| Compound | Space group | Theory | Computed minimum vertical band gap [eV] |
|---|---|---|---|
| orthorhombic CuNa2P | Cmcm | PBEsol+D3(BJ) | 0.736 |